Simulation summary

r2SCAN+rVV10 predicts that BaAs3 in C2/m has a mass per unit volume of 5.48 g/cc, an energy relative to the most stable decomposition products of -26 meV/atom, a cohesive energy of 3.65 eV per atom and a Fermi-level density of states of 0.06 per eV per atom.

r2SCAN predicts that BaCaGe in Pnma has a mass per unit volume of 4.15 g/cc, an energy relative to the most stable decomposition products of -37 meV/atom and a cohesive energy of 3.38 eV per atom.

r2SCAN predicts that ZrGa in I41/amd has a mass per unit volume of 6.96 g/cc, an energy relative to the most stable decomposition products of -53 meV/atom, a cohesive energy of 4.99 eV per atom and a Fermi-level density of states of 0.47 per eV per atom.

r2SCAN predicts that Sc2GaTe in Cmcm has a mass per unit volume of 5.28 g/cc, an energy relative to the most stable decomposition products of 3 meV/atom, a cohesive energy of 4.31 eV per atom and a Fermi-level density of states of 0.69 per eV per atom.